* VSi2 (P6222), randomly placed interstitial O atoms, 3.2 per 100 lattice sites, begun with parallel moments, atoms at rest, averaged over directions: LDA + Kubo-Greenwood on PBEsol geometries (remark: not checked against measurements; the host has few or slow carriers, so it may be off severalfold; the interstitials may not be on their most stable site; another site could change it twofold or more) spin-up residual resistivity (spin parallel to the initial moments) 270 uOhm cm, spin-resolved residual resistivity for spin opposite to the starting magnetization 270 uOhm cm